Q: What does r²SCAN give for crystalline InGaZnO₄ (R3m) containing 7.7×10²⁰ cm⁻³ of substitutional Tl on 6.25% of the In positions (crystal with separate Ga and Zn layers, neutral dopants in a periodic supercell, undoped r2SCAN lattice parameters, without SOC) (remark: not checked against measurements)?
A: The v_doped/v_undoped (conduction band velocity, supercell folding corrected, at the filling level for one electron per dopant) is 0.94, the spectral weight of the unfolded conduction band at the level corresponding to one electron per dopant is 92 %, the Tl character of the CB (at EF for 1 e⁻ per dopant) is 8.9 % and the pre-doping CB weight on the replaced atom at EF for 1 e⁻ per dopant is 1.8 %.